With PBEsol, we obtain for Al4 Co7 Ru1 Ta4 [P-43m] a density of states N(E) averaged over approximately EF ± 0.4 eV of 0.618 states/eV per atom, a spin polarisation near the Fermi level of 3.92 %, a maximum site-projected spin moment of 0.912 μB and an alloy formation enthalpy from the Fm-3m parent compounds TaCo2Al and TaRu2Al of 24.12 meV atom⁻¹.